First-principles data

| compound | symmetry | method | d$_{NN}$(Ta–Ir) [Å] |
|---|---|---|---|
| orthorhombic Ir$_2$Ta | #65 | r2SCAN | 2.70 |